Computed values

formula; symmetry; case; theory; remark; surface energy γ [J m⁻²]; lab value
orthorhombic AlAuLa; Imm2; (100) face, 4.6 Å thin film; HSE12s; doubtful: it includes the strain energy of another functional's geometry; 1.2; -
tetragonal PdCo2Ti2; P4/mbm; (100) face, 10.1 Å thin film; r2SCAN+rVV10; -; 2.6; -
cubic IrFeTi2; Fm-3m; (110) face, 8.5 Å thin film; LDA; doubtful: it includes the strain energy of another functional's geometry; 2.4; -
orthorhombic ordered InAs0.8Sb0.2; Imm2; (100) face, 6.6 Å thin film; PET-OMAD-S (machine-learned potential); -; 0.5; -
monoclinic BiYO4; C2/c; (010) face, 11.0 Å thin film; HSE06; -; 1.2; -
orthorhombic Al2CuNi3; Cmmm; (100) face, 6.9 Å thin film; MS-B86bl; doubtful: it includes the strain energy of another functional's geometry; 2.2; -
BaFeSi3; I4mm; (100) surface, 10.6 Å film; r2SCAN; doubtful: it includes the strain energy of another functional's geometry; 0.5; -
tetragonal Sn2Ta; I4/mcm; (101) face, 8.6 Å thin film; PET-OMat-S (machine-learned potential); -; 1.0; -
hexagonal In3CoSc3Ge2; P-62m; (10-10) face, 12.1 Å thin film; LDA; doubtful: it includes the strain energy of another functional's geometry; 1.2; -
monoclinic CrWV3; C2/m; (001) face, 11.7 Å thin film; r2SCAN+rVV10; doubtful: it includes the strain energy of another functional's geometry; 3.4; -
tetragonal ZrYAs; P4/nmm; (100) face, 6.1 Å thin film; AM05; doubtful: it includes the strain energy of another functional's geometry; 1.6; -
CaTi2N3; Immm; (100) surface, 9.9 Å film; PBEsol; -; 1.8; -
hexagonal ZnZr6Sb2; P-62m; (10-10) face, 19.8 Å thin film; BEEF-vdW; doubtful: it includes the strain energy of another functional's geometry; 1.6; -
hexagonal TiCuGe; P63mc; (11-20) face, 4.1 Å thin film; HSE06; doubtful: it includes the strain energy of another functional's geometry; 1.4; -
monoclinic GaNi2Sc4Ge4; C2/m; (110) face, 7.6 Å thin film; HSE06; doubtful: it includes the strain energy of another functional's geometry; 1.8; -
trigonal Al3CuPd2; P-3m1; (11-20) face, 4.3 Å thin film; PET-OMat-S (machine-learned potential); -; 1.1; -
Ca3PdIn3Ge2; P-62m; (10-10) surface, 6.3 Å film; GAM; doubtful: it includes the strain energy of another functional's geometry; 0.7; -
orthorhombic Pt2Mg5Ba; Immm; (010) face, 4.1 Å thin film; HSE06; doubtful: it includes the strain energy of another functional's geometry; 0.8; -
RuIrPd; P3m1; (11-20) surface, 8.1 Å film; r2SCAN; -; 2.7; -
cubic GaCu2Zr; Fm-3m; (110) face, 4.3 Å thin film; r2SCAN+SOC; -; 1.6; -
tetragonal Ru3NbTi2; P4/mmm; (101) face, 8.7 Å thin film; SevenNet-l3i5 (machine-learned potential); -; 2.0; -
orthorhombic AlRh5; Cmmm; (010) face, 11.4 Å thin film; HSE06; doubtful: it includes the strain energy of another functional's geometry; 2.3; -
tetragonal Cu2Y2Mg; P4/mbm; (100) face, 11.4 Å thin film; SCAN+rVV10; doubtful: it includes the strain energy of another functional's geometry; 1.4; -
monoclinic Cu5Ru; C2/m; (100) face, 7.7 Å thin film; r2SCAN; -; 1.8; -
tetragonal Al8Cr; I4/mmm; (001) face, 5.9 Å thin film; PBEsol; -; 1.4; -
inverse Heusler CoMn2Ge; -; (110) face, 4.0 Å thin film; PBEsol; doubtful: the run may have ended in a false, metastable or unconverged electronic or spin state; 2.2; -
orthorhombic AlZr3N; Cmcm; (110) face, 6.4 Å thin film; HSE06; doubtful: it includes the strain energy of another functional's geometry; 2.2; -
Ga-III; I4/mmm; (110) surface, 6.0 Å film; MACE-MPA-0 (machine-learned potential); -; 0.5; Ga (Cmce): mean surface energy 0.77 J/m² (293 K)
tetragonal Al3Ni2Nb; P4/mmm; (110) face, 4.0 Å thin film; PBEsol; -; 1.9; -
orthorhombic Al6Ir5; Immm; (001) face, 12.7 Å thin film; PBEsol; -; 2.0; -
tetragonal CuRu2Sc3; P4/mmm; (110) face, 9.1 Å thin film; r2SCAN+rVV10; -; 2.1; -
cotunnite-type MnF2; Pnma; (001) face, 10.3 Å thin film; HSE06; "not the ground state; doubtful: the cells may differ in a second way, such as a distortion that only some of them made, so their differences needn't come from the stated change"; 0.1; -